Simulation summary

The N_O–V_O complex in O1 Zn1 (charge +2, spin 1/2, about Cs symmetry, nucleus: Zn with 1 N at 1.88 Å and 2 O at 1.89 Å, 1.88 Å from the atom with the most spin) was studied in r²SCAN on HSE06 geometries (remark: the isotropic part lacks core polarization), where its isotropic hyperfine coupling constant of ⁶⁷Zn equals -35.2 MHz and its axial hyperfine parameter b(⁶⁷Zn) (where A∥ = a + 2b) equals -4.07 MHz.